Simulation summary

adsorbate-free Mo(110), surface Mo atom (bonded to 10 Mo, and to N and Hf of the adsorbate; 0.1 Å above the adsorbate-free surface's top heavy atom) beside intact adsorbed Hf(NMe2)4, coverage 0.89 per nm²; r2SCAN on r2SCAN+rVV10 geometries; Bader charge of Mo (ground state) 0.07 e; Bader charge of Mo (with the core hole, counting its charge) -0.38 e